Computed values

At the r2SCAN + harmonic transition-state theory level, B migration by the interstitial mechanism in Hf (P63/mmc) (in the slowest direction, along [001]) (remark: this method missed its lab check on diffusivities) shows a log₁₀ D (D in m²/s) at 100 °C of -35.4, a log₁₀ D (D in m²/s) at 400 °C of -22.2, a log₁₀ D (D in m²/s) at 800 °C of -16.1, an Arrhenius activation energy E_a of diffusion at 400 °C of 2.20 eV and a log10 of the diffusion pre-exponential factor D_0 (m²/s) at 400 °C of -5.7. At the r2SCAN + harmonic transition-state theory level, an extra C atom in amorphous W2N (mean over cells, no tunneling) (remark: not checked against measurements; the glass itself settled at a site, which makes this unsure; a most stable site has a host atom moved to another place, and a lower one may have been missed; for H in metallic glasses such barriers are mostly above the measured ones; a learned potential made the glass; may be off by several orders of magnitude) shows a log10 diffusivity (m²/s, 25 °C) of -57.3, a log10 diffusivity (m²/s, 100 °C) of -47.1 and a log10 diffusivity (m²/s, 400 °C) of -29.0. At the PBEsol + harmonic transition-state theory on rescaled r2SCAN geometries and vibrations level, Cl migration by the interstitial mechanism in Ti2AlN (P63/mmc) (in the fastest direction, within the (001) plane) (remark: not checked against measurements; one saddle of the network is mostly a move of host atoms, with an assumed prefactor; most of the impurity would be trapped at vacancies, so a measured diffusivity would be lower) shows a log₁₀ D (D in m²/s) at 100 °C of -24.0, a log₁₀ D (D in m²/s) at 400 °C of -16.0, a log₁₀ D (D in m²/s) at 800 °C of -12.3, an Arrhenius activation energy E_a of diffusion at 400 °C of 1.32 eV and a log10 of the diffusion pre-exponential factor D_0 (m²/s) at 400 °C of -6.2. According to RPBE + harmonic transition-state theory on rescaled r2SCAN geometries and vibrations, diffusion of interstitial Br in orthorhombic TiSi (Pnma) (at rest Br takes a site of Si and pushes that atom out, in the slowest direction, along [001]) (remark: not checked against measurements; the lowest interstitial has a host atom off its site, which may take a high barrier to reach; in the undisturbed crystal it would dissolve less, bind to vacancies more strongly and perhaps move faster; the small cell strains the interstitial, raising its energy; the small cell strains the saddle, raising its energy; one saddle of the network is mostly a move of host atoms, with an assumed prefactor; most of the impurity would be trapped at vacancies, so a measured diffusivity would be lower; reaching this path from the most stable site may cost more) has a log₁₀ D (D in m²/s) at 100 °C of -28.5, a log₁₀ D (D in m²/s) at 400 °C of -18.9, a log₁₀ D (D in m²/s) at 800 °C of -14.5, an Arrhenius activation energy E_a of diffusion at 400 °C of 1.58 eV and a log10 of the diffusion pre-exponential factor D_0 (m²/s) at 400 °C of -7.1. According to PBEsol + harmonic transition-state theory on rescaled r2SCAN geometries and vibrations, an added hydrogen atom in amorphous Ru37Ta37N26 (mean over cells, no tunneling) (remark: not checked against measurements; for H in metallic glasses such barriers are mostly above the measured ones; a learned potential made the glass; may be off by several orders of magnitude) has a log10 diffusivity (m²/s, 25 °C) of -20.0, a log10 diffusivity (m²/s, 100 °C) of -17.3 and a log10 diffusivity (m²/s, 400 °C) of -12.5. According to PBEsol + harmonic transition-state theory on rescaled RPBE geometries and vibrations, diffusion of interstitial Ar in cubic Co (Fm-3m) (ferromagnetic) (remark: not checked against measurements; the small cell strains the interstitial, raising its energy; the small cell strains the saddle, raising its energy; most of the impurity would be trapped at vacancies, so a measured diffusivity would be lower) has a log₁₀ D (D in m²/s) at 100 °C of -11.4, a log₁₀ D (D in m²/s) at 400 °C of -9.1, a log₁₀ D (D in m²/s) at 800 °C of -8.2, an Arrhenius activation energy E_a of diffusion at 400 °C of 0.38 eV and a log10 of the diffusion pre-exponential factor D_0 (m²/s) at 400 °C of -6.2. At the PBEsol + harmonic transition-state theory on rescaled r2SCAN geometries and vibrations level, C migration by the interstitial mechanism in TiSi2 (Cmcm) (in the slowest direction, along [010]) (remark: not checked against measurements; most of the impurity would be trapped at vacancies, so a measured diffusivity would be lower) shows a log₁₀ D (D in m²/s) at 100 °C of -30.7, a log₁₀ D (D in m²/s) at 400 °C of -19.5, a log₁₀ D (D in m²/s) at 800 °C of -14.4, an Arrhenius activation energy E_a of diffusion at 400 °C of 1.85 eV and a log10 of the diffusion pre-exponential factor D_0 (m²/s) at 400 °C of -5.6. According to RPBE + harmonic transition-state theory, diffusion of interstitial P in cubic Ni (Fm-3m) (ferromagnetic) (remark: not checked against measurements; most of the impurity would be trapped at vacancies, so a measured diffusivity would be lower) has a log₁₀ D (D in m²/s) at 100 °C of -19.4, a log₁₀ D (D in m²/s) at 400 °C of -13.2, a log₁₀ D (D in m²/s) at 800 °C of -10.4, an Arrhenius activation energy E_a of diffusion at 400 °C of 1.03 eV and a log10 of the diffusion pre-exponential factor D_0 (m²/s) at 400 °C of -5.5. At the r2SCAN + harmonic transition-state theory level, diffusion of interstitial O in hexagonal NbSi2 (P6_222) (in the slowest direction, along [001]) (remark: not checked against measurements; reaching this path from the most stable site may cost more) shows a log₁₀ D (D in m²/s) at 100 °C of -18.1, a log₁₀ D (D in m²/s) at 400 °C of -12.9, a log₁₀ D (D in m²/s) at 800 °C of -10.5, an Arrhenius activation energy E_a of diffusion at 400 °C of 0.86 eV and a log10 of the diffusion pre-exponential factor D_0 (m²/s) at 400 °C of -6.5. According to r2SCAN + harmonic transition-state theory, an extra F atom in amorphous Ru72B28 (mean over cells, no tunneling) (remark: not checked against measurements; a most stable site has a host atom moved to another place, and a lower one may have been missed; a site's energy may be too low, if the glass itself settled; for H in metallic glasses such barriers are mostly above the measured ones; a learned potential made the glass; may be off by several orders of magnitude) has a log10 diffusivity (m²/s, 25 °C) of -45.4, a log10 diffusivity (m²/s, 100 °C) of -37.7 and a log10 diffusivity (m²/s, 400 °C) of -24.0. At the RPBE + harmonic transition-state theory on rescaled r2SCAN geometries and vibrations level, diffusion of interstitial I in cubic TaC (Fm-3m) (at rest I takes a site of C and pushes that atom out) (remark: not checked against measurements; the small cell strains the interstitial, raising its energy; the small cell strains the saddle, raising its energy; a lower path may have been missed; most of the impurity would be trapped at vacancies, so a measured diffusivity would be lower) shows a log₁₀ D (D in m²/s) at 100 °C of -74.9, a log₁₀ D (D in m²/s) at 400 °C of -44.7, a log₁₀ D (D in m²/s) at 800 °C of -30.6, an Arrhenius activation energy E_a of diffusion at 400 °C of 5.03 eV and a log10 of the diffusion pre-exponential factor D_0 (m²/s) at 400 °C of -7.0. At the RPBE + harmonic transition-state theory on rescaled r2SCAN geometries and vibrations level, an added hydrogen atom in amorphous Ta75Si25 (mean over cells, no tunneling) (remark: the same calculation in r2SCAN missed its lab check on diffusion barriers; for H in metallic glasses such barriers are mostly above the measured ones; a learned potential made the glass; may be off by several orders of magnitude) shows a log10 diffusivity (m²/s, 25 °C) of -16.3, a log10 diffusivity (m²/s, 100 °C) of -14.4 and a log10 diffusivity (m²/s, 400 °C) of -10.9. At the r2SCAN + harmonic transition-state theory level, O migration by the interstitial mechanism in Re (P63/mmc) (in the slowest direction, within the (001) plane) (remark: this method missed its lab check on diffusivities; reaching this path from the most stable site may cost more) shows a log₁₀ D (D in m²/s) at 100 °C of -26.6, a log₁₀ D (D in m²/s) at 400 °C of -17.5, a log₁₀ D (D in m²/s) at 800 °C of -13.2, an Arrhenius activation energy E_a of diffusion at 400 °C of 1.52 eV and a log10 of the diffusion pre-exponential factor D_0 (m²/s) at 400 °C of -6.1. According to r2SCAN + harmonic transition-state theory, diffusion of interstitial Ar in tetragonal RuO2 (P4_2/mnm) (in the fastest direction, along [001]) (remark: not checked against measurements; run without spin, though r2SCAN would give the crystal moments; the small cell strains the interstitial, raising its energy; most of the impurity would be trapped at vacancies, so a measured diffusivity would be lower; reaching this path from the most stable site may cost more) has a log₁₀ D (D in m²/s) at 100 °C of -17.2, a log₁₀ D (D in m²/s) at 400 °C of -13.0, a log₁₀ D (D in m²/s) at 800 °C of -11.0, an Arrhenius activation energy E_a of diffusion at 400 °C of 0.70 eV and a log10 of the diffusion pre-exponential factor D_0 (m²/s) at 400 °C of -7.7. At the RPBE + harmonic transition-state theory on rescaled r2SCAN geometries and vibrations level, diffusion of interstitial B in hexagonal Ti5Si3 (P6_3/mcm) (in the fastest direction, along [001]) (remark: not checked against measurements) shows a log₁₀ D (D in m²/s) at 100 °C of -42.4, a log₁₀ D (D in m²/s) at 400 °C of -26.0, a log₁₀ D (D in m²/s) at 800 °C of -18.3, an Arrhenius activation energy E_a of diffusion at 400 °C of 2.73 eV and a log10 of the diffusion pre-exponential factor D_0 (m²/s) at 400 °C of -5.5. At the r2SCAN + harmonic transition-state theory level, diffusion of interstitial Br in hexagonal TaN (P-62m) (at rest Br takes a site of N and pushes that atom out, in the slowest direction, within the (001) plane) (remark: not checked against measurements; the small cell strains the interstitial, raising its energy; the small cell strains the saddle, raising its energy; one saddle of the network is mostly a move of host atoms, with an assumed prefactor; a lower path may have been missed; most of the impurity would be trapped at vacancies, so a measured diffusivity would be lower) shows a log₁₀ D (D in m²/s) at 100 °C of -71.4, a log₁₀ D (D in m²/s) at 400 °C of -42.2, a log₁₀ D (D in m²/s) at 800 °C of -28.6, an Arrhenius activation energy E_a of diffusion at 400 °C of 4.86 eV and a log10 of the diffusion pre-exponential factor D_0 (m²/s) at 400 °C of -5.8. According to PBEsol + harmonic transition-state theory on rescaled r2SCAN geometries and vibrations, diffusion of interstitial P in orthorhombic RhSi (Pnma) (at rest P takes a site of Si and pushes that atom out, in the slowest direction, along [100]) (remark: not checked against measurements; the lowest interstitial has a host atom off its site, which may take a high barrier to reach; in the undisturbed crystal it would dissolve less, bind to vacancies more strongly and perhaps move faster; one saddle of the network is mostly a move of host atoms, with an assumed prefactor; one hop wasn't confirmed by a DFT saddle, so a barrier may be higher; most of the impurity would be trapped at vacancies, so a measured diffusivity would be lower; reaching this path from the most stable site may cost more) has a log₁₀ D (D in m²/s) at 100 °C of -23.6, a log₁₀ D (D in m²/s) at 400 °C of -16.3, a log₁₀ D (D in m²/s) at 800 °C of -12.8, an Arrhenius activation energy E_a of diffusion at 400 °C of 1.23 eV and a log10 of the diffusion pre-exponential factor D_0 (m²/s) at 400 °C of -7.1. At the RPBE + harmonic transition-state theory on rescaled r2SCAN geometries and vibrations level, diffusion of interstitial O in hexagonal Ta5N6 (P6_3/mcm) (in the slowest direction, within the (001) plane) (remark: not checked against measurements; the real crystal is probably full of vacancies, unlike this ideal one; a lower path may have been missed; most of the impurity would be trapped at vacancies, so a measured diffusivity would be lower) shows a log₁₀ D (D in m²/s) at 100 °C of -36.8, a log₁₀ D (D in m²/s) at 400 °C of -23.1, a log₁₀ D (D in m²/s) at 800 °C of -16.7, an Arrhenius activation energy E_a of diffusion at 400 °C of 2.28 eV and a log10 of the diffusion pre-exponential factor D_0 (m²/s) at 400 °C of -6.0.